Within RPBE ΔSCF on r²SCAN+rVV10 geometries, a surface Ru atom (bonded to 9 Ru, and to Br of the adsorbate; 1.2 Å below the adsorbate-free surface's top heavy atom; one of 4 alike) beside reacted SiBr4 (split into Br2Si (on O and Ru) and 2 × Br (on Ru)) on Ru(0001) surface with a 1/4 ML p(2×2) oxygen adlayer in hcp hollow sites (adsorption density 0.99 nm⁻²) (remark: its lab check passed, but had no case like this; other products may be lower) is found to have a BE(Ru 3d5/2) relative to the Fermi edge with single-line experimental calibration of 279.64 eV and a Ru 3d5/2 core-level shift with respect to the substrate line of -0.35 eV.